First-principles data

zinc metasilicate ilmenite(11-20), 9.5 Å film
functional: TM
remark: doubtful: it includes the strain energy of another functional's geometry
surface energy: 1.49 J/m2

orthorhombic SrMg5In6(010) (Cmmm), 21.2 Å film
functional: vdW-DF3-opt2
remark: doubtful: it includes the strain energy of another functional's geometry
surface energy: 0.73 J/m2

orthorhombic Zr2Ti3N5(010) (Immm), 4.4 Å film
functional: PET-OMat-S (machine-learned potential)
surface energy: 1.15 J/m2

RbCaCO3F (P-6m2), (11-20) surface, 5.1 Å film
functional: HSE06
surface energy: 0.38 J/m2

monoclinic Pt8PdCu2(100) (C2/m), 13.4 Å film
functional: EAM (force field)
surface energy: 2.38 J/m2

rhombohedral MnFeNi2(11-20) (R3m), 6.1 Å film
functional: MEAM (force field)
surface energy: 1.95 J/m2

tetragonal Ca2MgRh2(100) (P4/mbm), 10.4 Å film
functional: TM
remark: doubtful: it includes the strain energy of another functional's geometry
surface energy: 1.32 J/m2

tetragonal Mg5La2Sc(100) (I4/mmm), 12.5 Å film
functional: SCAN+rVV10
remark: doubtful: it includes the strain energy of another functional's geometry
surface energy: 0.96 J/m2

Fe4ZnGa (C2/m), (100) surface, 7.0 Å film
functional: MACE-MPA-0 (machine-learned potential)
remark: doubtful: the cells may differ in a second way, such as a distortion that only some of them made, so their differences needn't come from the stated change
surface energy: 1.22 J/m2

Ti6PtGe2 (P-62m), (10-10) surface, 6.2 Å film
functional: GAM
remark: doubtful: it includes the strain energy of another functional's geometry
surface energy: 2.45 J/m2

ScNiAl2 (Cmcm), (001) surface, 6.6 Å film
functional: GAM
remark: doubtful: it includes the strain energy of another functional's geometry
surface energy: 2.52 J/m2

cubic thallium hexafluorogermanate(110) (Fm-3m), 12.0 Å film
functional: PET-MAD-S 1.6 (machine-learned potential)
surface energy: 0.19 J/m2